trigonal Cd2 Mg1 S3 [P3m1], N incorporated on the S sublattice (N_S) (site 1 of 6), 1 in 18 / SevenNet-0 (machine-learned potential) / ΔE_sub: 2.77 eV
hexagonal Au1 P1 Sr1 [P-6m2], Ag incorporated on the Au sublattice (Ag_Au), 12.5% Ag / OFR2 / average DOS within approximately ±0.4 eV of the Fermi level: 0.220 states/eV per atom
(100) tetragonal Cs4 O4 Rh1 surface [I4/m], 12.9 Å film / WC (remark: not the ground state) / largest atomic spin magnetic moment: 1.521 μB
tetragonal B1 Ba1 Rh1 [P4/nmm] / r²SCAN / cell length a: 3.916 angstrom / cell length c: 9.816 angstrom / ρ: 5.540 g/cc / average nearest-neighbor distance: 2.538 angstrom / shortest interatomic distance d_min: 2.121 angstrom
α-PbO2-type GeO2, Ni incorporated on the Ge sublattice (Ni_Ge), 1 in 8 / DD-r2SCANH / calculated electronic gap between occupied and empty levels: 3.415 eV
Heusler TiCo2Sn [Fm-3m] / LDA / calculated bandgap energy: 0.00 eV
orthorhombic Al2 In5 Sb7 [Imm2], As incorporated on the Sb sublattice (As_Sb) (site 3 of 4), 1 in 14 / HSE06 (remark: doubtful: it includes the strain energy of another functional's geometry) / ΔE_sub: -0.24 eV
monoclinic Pt2 Se3 [C2/m], neutral missing Pt atom (v_Pt) (next to 6 Se), 30-atom cell, Se-rich / r2SCAN-L (remark: doubtful: it includes the strain energy of another functional's geometry) / ΔEf: 2.10 eV
(010) monoclinic N2 Sc4 Se3 surface [C2/m], 3.7 Å film / HSE06 / ionization potential: 6.68 eV
(11-20) trigonal ordered Rb0.5Na0.5PbAs surface [P3m1], 6.4 Å film / AM05 / ionization potential: 3.15 eV
LuGaO3 [R-3c] / LDA / electron effective mass: 0.38 m₀
(110) tetragonal Au1 C2 Na1 surface [P4/mmm], 10.5 Å film / HSEsol / CBM depth below vacuum: 3.79 eV
AlB2-type CrB2 [P6/mmm], (11-20) surface, 4.4 Å film / r2SCAN+rVV10 / net spin moment: 0.29 μB per atom
orthorhombic Cd1 La1 Mg1 [Cmcm] / BLYP (remark: doubtful: it includes the strain energy of another functional's geometry) / heat of formation: -0.21 eV/atom
RhCo, (110) film, about 9 Å thick ({100} on the underlying cubic axes), with Ni for the outermost Co / HISS / net spin moment: 1.48 μB per atom
tetragonal Ga2 Ni1 Pt1 Sr1 [P4/nmm] / r²SCAN / average DOS within approximately ±0.4 eV of the Fermi level: 0.496 states/eV per atom
orthorhombic O3 V1 Zn1 [Cmcm] / PBEsol+DMFT / calculated bandgap energy: 1.50 eV
TaAlCo4 [F-43m] / RPA@r2SCAN / heat of formation: -0.15 eV/atom
(10-10) rhombohedral Ru4 Sc1 Zr3 surface [R-3m], 6.6 Å film / PBEsol / average DOS within approximately ±0.2 eV of the Fermi level: 0.774 states/eV per atom
(10-10) trigonal Ni1 Pd2 Sc3 surface [P-3m1], 11.8 Å film / r²SCAN / average DOS within approximately ±0.2 eV of the Fermi level: 0.680 states/eV per atom
cubic Mg1 O1 [Fm-3m] / DD-r2SCANH / calculated maximum gap around the Fermi energy: 8.504 eV / calculated electronic gap between occupied and empty levels: 8.504 eV; vs expt.: band gap = 7.7 eV (direct, optical)
triclinic Sb12 Se2 Te21 [P1], close pair / MACE-MPA-0+D3(BJ) (machine-learned potential) (remark: doubtful: the cell's symmetry or starting geometry may have kept it from a lower structure) / energy change ΔE on forming the pair from isolated defects: -0.110 eV
tetragonal In1 Sn3 Te4 [P4/mmm], neutral missing Te atom (v_Te) (next to 6 Sn), 32-atom cell, from the pure elements / HSE06 (remark: doubtful: it includes the strain energy of another functional's geometry) / ΔEf: 1.86 eV
Th2N2Se [P-3m1], (11-20) surface, 6.0 Å film / r²SCAN / CBM depth below vacuum: 2.25 eV